Calculated properties

Q: What does MACE-MPA-0 (machine-learned potential) give for InAlBN3 in No. 156?
A: The lowest optical phonon at the zone centre (negative if imaginary) is 99.24 cm⁻¹.

Q: What does PBEsol+D3(BJ) give for chalcopyrite CuGaSe2 (-0.5% strain applied along the [001] axis)?
A: The lowest optical phonon at the zone centre (negative if imaginary) is 52.41 cm⁻¹.

Q: What does GGA-PBE give for Pd3CuSn4 in No. 164 (constrained to the Au3CuSn4 lattice)?
A: The lowest optical phonon at the zone centre (negative if imaginary) is 39.16 cm⁻¹.

Task: estimate the DFT-LDA result for alpha-quartz SiO2.
Answer: lowest optical phonon at the zone centre (negative if imaginary) 136.9 cm⁻¹

Task: estimate the DFT-LDA result for In2S3 in No. 166.
Answer: lowest optical phonon at the zone centre (negative if imaginary) -67.89 cm⁻¹

Q: What does PET-OMAD-S (machine-learned potential) give for ordered Si0.5Ge0.4Sn0.1 in No. 160?
A: The lowest optical phonon at the zone centre (negative if imaginary) is 35.42 cm⁻¹.

Q: What does MACE-MPA-0 (machine-learned potential) give for PbZnH4 in No. 123 (remark: doubtful: it relaxed to a cell whose proportions differ from the given one's by over 8%)?
A: The lowest optical phonon at the zone centre (negative if imaginary) is -637.2 cm⁻¹.

Task: estimate the GGA-PBE result for Ga2O3 in No. 160 (constrained to the Al2O3 lattice).
Answer: lowest optical phonon at the zone centre (negative if imaginary) 129.3 cm⁻¹

Q: What does PET-OMAD-S (machine-learned potential) give for Al6Sb5Bi in P-4m2?
A: The lowest optical phonon at the zone centre (negative if imaginary) is 40.29 cm⁻¹.

Task: estimate the PBE+D3(BJ) result for ordered W0.5Mo0.5Se2 in No. 187 (-2.25% strain applied along the [0001] axis).
Answer: lowest optical phonon at the zone centre (negative if imaginary) 33.10 cm⁻¹

Q: What does MACE-MPA-0 (machine-learned potential) give for Ga2AlSbAs2 in No. 44?
A: The lowest optical phonon at the zone centre (negative if imaginary) is 67.47 cm⁻¹.

Q: What does MACE-MPA-0 (machine-learned potential) give for TiNiSi4 in Amm2?
A: The lowest optical phonon at the zone centre (negative if imaginary) is 47.82 cm⁻¹.